We ran rev-vdW-DF2 on the band of the O-H stretch of weakly hydrogen-bonded OH bonded to Si (4 modes per cell) at the reacting site before the step O-MoOCl3* + NH3 → O-MoOCl2(NH2)* + HCl (earlier: MoOCl4 binds at O-H and loses Cl as HCl) on hydroxylated α-cristobalite SiO2(101) (single silanols, 4.9 OH/nm²) (1.6 nm² cell) and found that its average length of the bonds undergoing the stretching vibration is 0.975 Å.
When a beryllium-for-gallium substitution (Be_Ga) in beta-gallia (space group C2/m, No. 12) (tetrahedral Ga site, charge +1, no free-carrier scattering, 1e20 defects/cm³, averaged over directions) is calculated with PBEsol (partly with r2SCAN force constants) + T-matrix and Boltzmann transport (remark: the same calculation in r2SCAN missed its lab check on dopants that give free carriers; the defect's scattering is probably a little low; probably a little high, from the phonon mesh), the phonon thermal conductivity degradation (T = 300 K) is 23 % and the additional thermal resistivity at 300 K is 18 m K/kW.
We ran PBEsol on HSE06 geometries on nitrogen in an interstitial position neighboring a tin-for-hafnium substitution (N_i–Sn_Hf) in monoclinic hafnium dioxide (charge 0, spin 1/2, about C1 symmetry, nucleus: Hf with 7 O at 2.10 to 2.26 Å and 1 N at 2.25 Å, 2.25 Å from the atom with the most spin) and found that its integrated spin magnetization in the atom's Voronoi volume is 0.008 electrons.
When the band of the C-H stretch of CH3 bonded to N (the 3rd highest in wavenumber of 3 such; 6 modes per cell) at the reacting site after the step O-H* + Hf(NMe2)4 → O-Hf(NMe2)3* + HNMe2 on MgO(111) surface carrying 13.1 bridging OH groups per nm² (0.9 nm² cell) is calculated with r2SCAN+rVV10 (remark: such values missed their lab check in r2SCAN+rVV10; the product may have lower forms), the harmonic vibrational frequency (intensity-weighted average) is 2862 cm-1, the anharmonic vibrational frequency in the Morse approximation is 2733 cm-1 and the harmonic frequency with H replaced by D is 2074 cm-1.
When CH3OH* → CH2OH* + H* on Ru(10-15) with 1.2 chd per nm² (1.69 nm² cell, chd: 1,3-cyclohexadiene) is calculated with RPBE//rev-vdW-DF2 (remark: any barrier to entering the layer is left out), the energy of the activated complex relative to the reactant in the gas phase is 0.74 eV.
We ran r2SCAN+rVV10 on the etch step *InCl + HCl(g) → *InCl-Cl + H (on 1 As) (HCl splitting its H-Cl bond; once the site has reacted with 1 HCl) on bare In0.5Ga0.5As(110) (1.46 nm² cell) (remark: the alloy is an ordered stand-in; the saddle covers only a later part of the step; charges from the smooth valence density) and found that its net Bader charge on the atoms originating from the gas at the transition state is -0.19 e.
When a freestanding (100)-oriented nonpolar Pbcn ZrO2 thin film with a thickness of 6 cation layers (indexed on a 5.0 × 5.6 × 5.2 Å cell, with 1 HF taken up on each face per 29 Å² cell) is calculated with one-shot HSE06 on r2SCAN+rVV10 orbitals and geometries (remark: not checked against measurements; the Pbcn crystal isn't quite a minimum; sensitive to the arrangement of H; the k-mesh can miss a band edge), the EA (bulk band edge, mean of both faces) is 2.88 eV.
When a surface N atom (bonded to H and 2 Si; donating an H bond to N; level with the adsorbate-free surface's top heavy atom) beside reacted acetylacetone (enol) (split into C5H7O2 (on Si) and H (on N)) on bare β-Si3N4 (10-10) surface (coverage 0.76 per nm²) is calculated with r2SCAN ΔSCF on r2SCAN+rVV10 geometries (remark: its lab check passed, but had no case like this; other products may be lower), the N 1s BE (vs. E_vac of the adsorbate-free surface, one-point calibration to experiment) is 403.16 eV, the N 1s core-level shift with respect to the substrate line is -0.35 eV, the N 1s XPS shift due to initial-state effects, measured from the substrate's own peak is -0.68 eV and the core-hole screening contribution to the N 1s BE shift relative to the substrate signal is 0.33 eV.
We ran r2SCAN on HSE06 geometries on N on O's site next to P on Si's site in ZrSiO4 (space group I41/amd) (charge -1, spin 1/2, about C1 symmetry, nucleus: O with 1 Si at 1.61 Å and 2 Zr at 2.19 to 2.21 Å, 2.21 Å from the atom with the most spin) (remark: this charge is never the stable one) and found that its integrated spin magnetization in the atom's Voronoi volume is 0.030 electrons.
When an ordered monolayer of the carboxylic acid C12H25NO2 (R-COOH → RCOO* + ½ H2, R = 11-aminoundecyl) on bare (110) surface of NiAl (3.46 molecules per nm², 2 per cell) is calculated with rev-vdW-DF2 (remark: this kind of calculation missed its lab check), the height of the monolayer's topmost atom above that of the uncoated surface, excluding hydrogen atoms is 12.3 Å.
We ran optB88-vdW//rev-vdW-DF2 on the reaction CH4* → CH3* + H* on Al/Ru-terminated RuAl(110) (remark: the same calculation in rev-vdW-DF2 missed its lab check) and found that its Ea from the adsorbed reactant is 0.69 eV and its energy of the activated complex relative to the reactant in the gas phase is 0.47 eV.
When a short-circuited Mo(110)/Hf0.5Zr0.5O2(001)/Mo(110) capacitor with a polar Pca2_1 film (8 cation planes thick, ordered alloy, bcc Mo strained to fit the film, abrupt single-domain model, polarization counted from cubic fluorite, with W in place of the metal of the electrode's first plane at its top interface, polarized away from the top interface, at the interface that the polarization points away from) is calculated with r2SCAN+rVV10 (remark: not checked against measurements), the areal density of Hf(film)–W(electrode) contacts is 15.1 per nm², the shortest Hf(film)–W(electrode) distance is 2.94 Å and the average Hf(film)–W(electrode) bond length is 3.51 Å.
We ran DFT-r2SCAN on a Ga atom (bonded to 4 O; 3.68 Å from the defect) at an O vacancy (charge +2; the missing O was bonded to 3 Zn; nearest metals Zn at 2.1 Å, Zn at 2.7 Å, Zn at 2.7 Å, Ga at 3.2 Å and Zn at 3.3 Å) in amorphous gallium zinc oxide with an atomic Ga:Zn ratio of 1:2 (remark: such values missed their lab check; a learned potential made the glass; includes a lasting rearrangement of the glass) and found that its NQCC C_Q for Ga-71 is 12.6 MHz and its EFG asymmetry parameter η is 0.61.
When aqueous-phase F⁻-induced B–O cleavage of the borosilicate glass model B(OH)2–OSi(OH)3 (2 further explicit waters, etchant at 1 mol/L, associative path) is calculated with DLPNO-CCSD(T)/CBS//B3LYP-D4 plus ωB97M-V/SMD solvation (remark: this method missed its lab check), the Gibbs free energy of association of the separated reactants into the reactant complex at 25 °C is -6.1 kJ/mol, the ΔG of TS1 for B-F bond formation at 25 °C with respect to the separate reactants is 22.6 kJ/mol, the Gibbs free energy change for forming the intermediate adduct from the separated reactants at 25 °C is -14.0 kJ/mol, the relative free energy of TS2 at 25 °C (B-O cleavage, separated reactants taken as zero) is 59.8 kJ/mol and the relative Gibbs energy of the post-reaction complex (25 °C, separated reactants as zero) is -8.6 kJ/mol.
When a regular N atom (as a self-trapping site) near the interface of SiO2 on Si3N4 (3.1 Å into the amorphous Si3N4 from interface 1, at a site bonded to 3 Si, Fermi level at the VBM of amorphous Si3N4) is calculated with DFT-r2SCAN (remark: one site in one model; not checked against measurements), the formation energy referenced to the neutral as-built site, charge state 0 is 0.00 eV, the formation energy referenced to the neutral as-built site, charge state -1 is 2.61 eV and the formation energy referenced to the neutral as-built site, charge state -2 is 5.89 eV.
When the gas-phase Si2H6 oxidative addition to Rh(Me-amd)(CO)2 (product Rh(Me-amd)(SiH3)2(CO)2) (Me-amd: N,N'-dimethylacetamidinate) is calculated with ωB97M-V//ωB97X-D3(BJ) (remark: this method missed its lab check on transition metals' reaction enthalpies), the ΔH of reaction at 298 K is -68.0 kJ/mol, the reaction free energy ΔG at 100 °C and 1 bar is -6.9 kJ/mol, the reaction free energy ΔG at 200 °C and 1 bar is 10.3 kJ/mol, the reaction free energy ΔG at 300 °C and 1 bar is 27.3 kJ/mol and the reaction free energy ΔG at 400 °C and 1 bar is 44.3 kJ/mol.